DFT results

SevenNet-l3i5 (machine-learned potential) predicts that a neutral Li interstitial in LiCl (space group #71) (under +1.6% of biaxial strain in the (110) plane, 32-atom cell, Cl-rich) has a formation energy of 3.56 eV.